With DFT-HSE06, we obtain for Zn_Si in 3C-SiC (charge state -2) an onsite force constant Φii of the zinc atom along any direction of 13.3 eV/Å². Calculations on Znᵢ in bixbyite In₂O₃ (charge state +2) with DFT-PBEsol yield an on-site force constant of Zn along the softest direction of 8.0 eV/Å², an on-site force constant of Zn along the intermediate principal axis of 8.0 eV/Å² and an on-site spring constant k_max of zinc in the direction of greatest stiffness of 9.1 eV/Å². With DFT-HSE06, we obtain for Znᵢ in zinc-blende GeSi (ordered cell, neutral defect) (remark: from a small supercell, whose images affect the defect strongly) an onsite force constant Φii of the zinc atom along any direction of 6.0 eV/Å².